compound & symmetry & case & theory & remark & result & observed \\
\hline
Ga2SSe2 & I41md & - & r2SCAN meta-GGA & - & effective mass of electrons 0.24 m0 & - \\
AgInTe2 & Pmn21 & - & optB88-vdW & - & E_f -0.2 eV per atom & AgInTe2 (I-42d): formation enthalpy -123 kJ/mol \\
strontium platinum tin silicide SrPt2SnSi & P4/nmm, #129 & - & PET-MAD-S 1.6 (machine-learned potential) & - & mean atomic volume 20 Å³/atom & - \\
CsBaSb & P63/mmc & - & r2SCAN meta-GGA & - & effective mass of electrons 0.30 m0 & - \\
intermetallic CdCoNiIn & F-43m, #216 & - & HISS & not the ground state & calculated band gap 0.0 eV & - \\
BaSrZn4Bi4 & P4/mmm & 1 + 1 superlattice & PET-OMat-S (machine-learned potential) & - & mean atomic volume 29 Å³/atom & - \\
niobium cobalt silicide NbCoSi & Pnma, #62 & - & r2SCAN meta-GGA & - & mean atomic volume 13 Å³/atom & - \\
intermetallic Rh4Ni & I4/mmm, #139 & - & TM & - & DOS near EF (about ±0.4 eV) 1.503 states/eV per atom & - \\
Cu2AlGaTe4 & Pc & 2 + 2 superlattice & HSE06 hybrid DFT & - & E_f -0.5 eV per atom & - \\
L12 TiPd3 & Pm-3m & - & HSEsol & - & DOS near EF (about ±0.4 eV) 0.546 states/eV per atom & - \\
tantalum molybdenum chromium carbide TaMoCr2C2 & Pm, #6 & - & r2SCAN+rVV10 & - & DOS near EF (about ±0.4 eV) 0.717 states/eV per atom & - \\
Cr2Rh & Fd-3m & - & PET-OMat-S (machine-learned potential) & - & bulk modulus 228 GPa & - \\
strontium nickel ruthenium silicide SrNiRuSi2 & I-4m2, #119 & - & r2SCAN meta-GGA & - & mean atomic volume 18 Å³/atom & - \\
SrCaNb2O6 & P4/mmm & 1 + 1 superlattice & DFT-LDA & - & DOS near EF (about ±0.4 eV) 0.252 states/eV per atom & - \\
cubic perovskite yttrium orthoaluminate & - & - & DFT-LDA & - & effective mass of electrons 0.44 m0 & - \\
tantalum nickel iridium phosphide Ta2NiIrP2 & Pmn21, #31 & superlattice with a 2 + 2 repeat & PBEsol+DMFT & - & maximum PM-phase persistent d-shell moment 0.038 μ_B; highest instantaneous on-site magnetic moment of the d electrons 0.989 μ_B; ratio of the quasiparticle effective mass to the band mass 1.054 & - \\
intermetallic NiPtCu6 & P4/nmm, #129 & superlattice with a 2 + 2 repeat & EAM (force field) & - & Hill shear modulus 57.63 GPa; Hill-averaged Young's modulus 152.4 GPa; ν_VRH 0.322; polycrystalline longitudinal sound velocity 4.414 km/s; polycrystalline transverse sound velocity 2.260 km/s; θD^el 332.2 K & - \\
intermetallic Sr2MgGa7 & P-4m2, #115 & - & mBEEF & - & DOS near EF (about ±0.4 eV) 0.254 states/eV per atom & - \\
intermetallic VFe2NiPt & P2/m, #10 & superlattice with a 1 + 1 repeat & PBEsol+DMFT & - & maximum PM-phase persistent d-shell moment 1.364 μ_B; highest instantaneous on-site magnetic moment of the d electrons 2.205 μ_B; ratio of the quasiparticle effective mass to the band mass 2.399 & - \\
ScCoZn & Imma & - & r2SCAN meta-GGA & - & E_f -0.3 eV per atom & - \\
FeAlAg2Cl6I2 & P1, #1 & superlattice with a 1 + 1 repeat & MACE-MPA-0 (machine-learned potential) & doubtful: it relaxed to a cell whose proportions differ from the given one's by over 8% & E_f -1.0 eV per atom & - \\
Rb2CuP & Cmcm & - & r2SCAN meta-GGA & - & effective mass of electrons 0.44 m0 & - \\
scandium gallium niobium oxide ScGaNb2O8 & P2, #3 & superlattice with a 1 + 1 repeat & MACE-MPA-0 (machine-learned potential) & - & mean atomic volume 12 Å³/atom & - \\
MnCuNaTeSe & P3m1, #156 & superlattice with a 2 + 2 repeat & vdW-DF-C09 & - & net magnetization 1.0 μB per atom & - \\